First-principles data

RPBE//r²SCAN+rVV10 run on α-cristobalite SiO₂(101) surface with 4.9 single silanol groups/nm², reaction O-SiCl3* + H2 → O-SiHCl2* + HCl (co-reactant's ligand exchange; following O-H* + SiCl4 → O-SiCl3* + HCl; the grafted Si is bonded to one O of the surface), 1.63 nm² cell (remark: not checked against measurements) finished: adsorption energy before reaction (negative if bound) = 0.07 eV, reaction energy (from the separated reactants to the separated products) = 0.63 eV, reaction energy (from the separated reactants to the separated products, at the best site found) = 0.59 eV, reaction energy (from the separated reactants to the adsorbed products, before desorption) = 0.70 eV, desorption energy of the gaseous product = -0.07 eV